[EAM (force field)] gamma-titanium aluminide (space group P4/mmm, no. 123), at 3 gigapascals (remark: without LO-TO splitting): highest optical phonon frequency at Γ = 432 cm-1
[PET-OMat-S (machine-learned potential)] rhombohedral cadmium titanium nitride (CdTiN₂) (space group R3̄m, no. 166), under biaxial strain of -0.8% in the (0001) plane: mean atomic volume = 11.5 Å³ per atom
[PBEsol] RbSnBr2I (space group P4/mmm) (remark: doubtful: the gap is so narrow that the bands may be inverted): m_e* = 0.07 m₀
[LDA] Mn2PtPd (space group Pmmm) (remark: doubtful: the run may have ended in a false, metastable or unconverged electronic or spin state): density of electronic states g(E) within roughly 0.4 eV on either side of the Fermi level = 0.693 states/eV per atom